{"compound": "bulk solid phase of ScF3", "space_group": "Pm-3m", "system": "etch reaction ScF3(s) + 2 Hdmae(g) → ScF(dmae)2(g) + 2 HF(g) (dmae = 2-dimethylaminoethoxide)", "method": "r2SCAN+rVV10", "overall energy of reaction per atom etched [eV]": 3.14}
{"compound": "fluorinated m-HfO2(-111) with 18.3 F/nm²", "system": "reaction Hf* + 4 F* + 2 CH3SH(g) → Hf vacancy + HfF2(SCH3)2(g) + 2 HF(g) at a top Hf atom (originally bonded to 6 F; already out on the surface, 6.3 Å from its lattice site), reconstructed surface, 1.31 nm² cell", "method": "r2SCAN+rVV10", "remark": "this method missed its lab check on which materials etch; the surface has many rebuilt forms, and lower ones may exist; the surface is metastable, as it has a lower form", "overall energy of reaction per atom etched [eV]": 4.43}